Q: What does PBEsol give for Fe migration by the interstitial mechanism in theta-Al2O3 (C2/m) (path: the lowest for long-range travel along one line, charge +3) (remark: a rival form or path lies close; not checked against measurements)?
A: The migration volume (positive if pressure raises the barrier) is -1.1 Å³.

Q: What does PBEsol give for interstitial Ag diffusion in hafnium(IV) silicate (HfSiO4) (I4_1/amd, tetragonal) (path: the lowest for long-range travel along one line, charge 0) (remark: a rival form or path lies close; not checked against measurements)?
A: The migration volume (positive if pressure raises the barrier) is -0.4 Å³.

Task: estimate the PBEsol result for Co-vacancy-assisted migration of Co-site Pt in hcp cobalt metal (P6_3/mmc, hexagonal) (path: the lowest for long-range travel) (remark: a rival form or path lies close; the same calculation in RPBE missed its lab check).
Answer: migration volume (positive if pressure raises the barrier) 0.5 Å³, slope of the migration barrier with tensile biaxial strain in the (001) plane -76 meV/%, slope of the migration barrier with tensile strain under uniaxial stress along [100] (minimum over orientations) -46 meV/% and slope of the migration barrier with tensile strain under uniaxial stress along [100] (maximum over orientations) 25 meV/%

Q: What does DD-r2SCAN give for Si-vacancy-assisted migration of Si-site S in 4H-carborundum (path: the lowest for long-range travel within one plane, charge +1) (remark: a rival form or path lies close; not checked against measurements)?
A: The migration volume (positive if pressure raises the barrier) is 8.0 Å³.

Task: estimate the r²SCAN result for Be migration by the vacancy mechanism in hexagonal La2O3 (P-3m1) (path: the lowest for long-range travel within one plane, on La's site, paired with a vacancy of La, charge -4) (remark: the pair may not be bound; a rival form or path lies close; not checked against measurements).
Answer: migration volume (positive if pressure raises the barrier) 12.9 Å³, slope of the migration barrier with tensile biaxial strain in the (001) plane -142 meV/%, slope of the migration barrier with tensile strain under uniaxial stress along [100] (minimum over orientations) -144 meV/% and slope of the migration barrier with tensile strain under uniaxial stress along [100] (maximum over orientations) 128 meV/%